Compound  Case  Theory  Remark  Result
Si vacancy near the interface of nitrided SiO2 on Si0.75Ge0.25(110) strained to Si  in the Si0.75Ge0.25, 2.7 Å away from interface 1, site bonded to 2 germanium and 2 silicon atoms  HSE06 hybrid DFT  one site in one model; the defect moves or rebonds away from this site; its rebonding leaves an atom further out short of a bond  net spin magnetic moment in charge state 0 0.00 Bohr magnetons; d_min(Si-Ge) across the vacancy, q = 0 2.40 Å
interstitial O near the interface of SiO2 on the polar faces of 4H-SiC (model 3)  0.3 Å into the 4H-SiC from interface 1, the Si face, (0001), of 4H-SiC against SiO2, bonded to 2 Si at charge 0, bonded to 2 Si at charge -2  HSE06 hybrid DFT  one site in one model; its depth differs with its charge  net spin magnetic moment in charge state -2 0.00 Bohr magnetons; distance from the O atom to its nearest bonded neighbor, Si, in the -2 charge state 1.572 Å; intrinsic atomic orbital (IAO) partial charge of O in charge state -2 -0.92 e
H interstitial close to the Si(111)/SiO2 interface  on the a-SiO2 side, 0.1 Å from interface 1, bonds to Si: 2 at charge +1, 1 at charge -1  HSE06 hybrid DFT  one site in one model; its rebonding leaves an atom further out short of a bond  net spin magnetic moment in charge state -1 0.00 Bohr magnetons; distance from the H atom to its nearest bonded neighbor, Si, in the -1 charge state 1.481 Å; intrinsic atomic orbital (IAO) partial charge of H in charge state -1 -0.07 e
C_O-H complex near the a-Al2O3/a-InGaZn4O7 interface  within non-crystalline Al2O3, 0.3 Å from interface no. 1  HSE06 hybrid DFT  one site in one model  net spin magnetic moment in charge state 0 1 Bohr magnetons; Hirshfeld spin population of the most spin-polarized atom, C, charge state 0 0.51 Bohr magnetons
regular N atom (as a self-trapping site) near the interface of SiO2 on Si3N4  6.2 Å deep in the a-Si3N4 layer measured from interface 2, bonded to 3 Si  HSE06 hybrid DFT  one site in one model; the carrier is trapped on other atoms nearby  net spin magnetic moment in charge state +1 1 Bohr magnetons; Hirshfeld spin population of the most spin-polarized atom, N, charge state +1 0.59 Bohr magnetons
nitrogen dangling bond with two Ga neighbours and one Al neighbour plus an added F atom, near the interface of Si3N4 grown on the polar faces of Al0.25Ga0.75N  interface 2 (Si3N4 on N-polar Al0.25Ga0.75N(000-1)), 1.1 Å into the Al0.25Ga0.75N  HSE06 hybrid DFT  one site in one model  net spin magnetic moment in charge state +4 0.00 Bohr magnetons; distance from the F atom to its nearest bonded neighbor, N, in the +4 charge state 1.443 Å; intrinsic atomic orbital (IAO) partial charge of F in charge state +4 -0.23 e
near-interface Ga vacancy in a pseudomorphic Al0.25Ga0.75N/GaN(0001) heterostructure  6.1 Å deep in Al0.25Ga0.75N, from interface 2 (N-polar (000-1) GaN against Al0.25Ga0.75N), 4-fold N coordinated  HSE06 hybrid DFT  one site in one model  net spin magnetic moment in charge state -3 0.00 Bohr magnetons; closest N–N distance across the vacancy at charge -3 3.53 Å
near-interface V_O–H defect in the m-HfO2(001)/a-SiO2 stack  defect depth 1.5 Å from interface 1, host m-HfO2  HSE06 hybrid DFT  one site in one model; the passivant doesn't stay bonded at the defect; the defect moves or rebonds away from this site; its depth differs with its charge  net spin magnetic moment in charge state +3 0.00 Bohr magnetons; distance from the H atom to its nearest bonded neighbor, O, in the +3 charge state 0.966 Å; intrinsic atomic orbital (IAO) partial charge of H in charge state +3 0.43 e
single oxygen vacancy with an added NH unit near the amorphous Al2O3/amorphous SiO2 heterointerface  within non-crystalline Al2O3, 0.6 Å from interface no. 1  HSE06 hybrid DFT  one site in one model  net spin magnetic moment in charge state +2 0.00 Bohr magnetons
Ga-on-Si substitutional defect near the amorphous SiO2/amorphous InGaZnO4 heterointerface  5.7 Å deep in the a-SiO2 layer measured from interface 2, bonded to 4 O  HSE06 hybrid DFT  one site in one model  net spin magnetic moment in charge state -1 0.00 Bohr magnetons; distance from the Ga atom to its nearest bonded neighbor, O, in the -1 charge state 1.784 Å; intrinsic atomic orbital (IAO) partial charge of Ga in charge state -1 1.21 e
O vacancy near the interface of HfO2/SiO2 on Si(001) (model 2)  3.7 Å from the second SiO2/HfO2 interface, numbered 3, into amorphous HfO2, 3 Hf bonded  HSE06 hybrid DFT  one site in one model  net spin magnetic moment in charge state +1 1 Bohr magnetons; closest Hf–Hf distance across the vacancy at charge +1 3.48 Å; Hirshfeld spin population of the most spin-polarized atom, Hf, charge state +1 0.24 Bohr magnetons